DFT results

When the (010) surface of CaMg$_{2}$S$_{3}$ (#71) (thickness t = 10.8 Å) is calculated with HISS, the ionization potential is 6.17 eV. We ran r2SCAN+D3(BJ)-ATM on a substitutional lithium impurity at the zinc site (LiZn) in Mg$_{2}$ZnO$_{3}$ (#131) (1-in-4 replacement) and found that its calculated largest energy gap near the Fermi level is 2.661 eV and its calculated occupied-unoccupied gap is 0.000 eV. When LiAlSnSe$_{4}$ (#74) is calculated with DFT (PBEsol), the E$_{onset}$ (α = 10 μm⁻¹) is 2.409 eV, the reflectance at 589 nm is 28.43 %, the refractive index at a wavelength of 589 nm is 3.249, the optical extinction coefficient at a wavelength of 589 nm is 0.323, the refractive index at a wavelength of 193 nm is 1.611 and the optical extinction coefficient at a wavelength of 193 nm is 2.176. When a (110) film of Sn3AsTe2 (about 12 Å thick (on the ordered crystal's own axes), with Pb for the outermost Sn) is calculated with r2SCAN meta-GGA (remark: doubtful), the density of electronic states g(E) within roughly 0.2 eV on either side of the Fermi level is 0.380 states/eV per atom. We ran SevenNet-0+D3(BJ) (machine-learned potential) on Zn2SeTe (R3m) and found that its average volume per atom is 25.4 Å3/atom. When the (11-20) surface of Mg2Pd4AuBi (R-3m) (4.5 Å film) is calculated with r2SCAN meta-GGA, the γ$_{surf}$ is 0.96 J m⁻². When Ni2C (I4/mcm) is calculated with BEEF-vdW, the density of electronic states g(E) within roughly 0.4 eV on either side of the Fermi level is 0.591 states/eV per atom. When Y$_{4}$AgIn (#123) is calculated with MS-PBEl, the density of electronic states g(E) within roughly 0.4 eV on either side of the Fermi level is 1.184 states/eV per atom.